First-principles data

Q: What does B3LYP-D4/C-PCM give for the transition state in the aqueous cleavage of the Ge-H bond of Ge(SiH3)3-H (a cluster model of SiGe) by HF2⁻ with NH4⁺ (3 further explicit waters, etchant at 1 mol/L, its parts already together, direct path with no adduct; at this point: 2 Ge-F bonds form, Ge-H breaks and H transfer)?
A: The Ge-H distance (bond to the leaving group) is 1.966 Å and the magnitude of the imaginary frequency is 525 cm-1.

Task: estimate the ωB97M-V//ωB97X-D3(BJ) result for the gas-phase insertion Pt(CH3)3Cp + SiF2 → Pt(SiF2CH3)(CH3)2Cp (remark: this method missed its lab check on activation energies; spin-contaminated).
Answer: activation enthalpy at 298 K (from separated reactants, singlet path) 98.2 kJ/mol

Task: estimate the r²SCAN+rVV10 result for the reaction Sn-O + H2O → Sn-OH + H-O of one molecule with one Sn-O bond in ZnSnO3 in non-crystalline form (at one 2.13 Å bond picked as typical, with the attacked Sn bonded to 6 O, and the leaving O to 1 Zn and 2 Sn at angles of 102° and 134° to the bond) (remark: a learned potential made the glass; other bonds change too; the molecule falls apart with no barrier; the attacked bond doesn't fully break).
Answer: zero-point correction to the reaction energy (from the free gas and the empty glass) 0.14 eV

Task: estimate the r2SCAN result for H interstitial in amorphous In-Mg-O (In:Mg = 5:1) (145-atom sample no. 2, Fermi level at the conduction band minimum, against ½H2) (remark: a learned potential made the glass; not checked against measurements; the trap may ionise in a larger cell; includes a lasting rearrangement of the glass).
Answer: formation energy at the most stable site (charge -1, as a hydroxyl beside two trapped electrons) 0.45 eV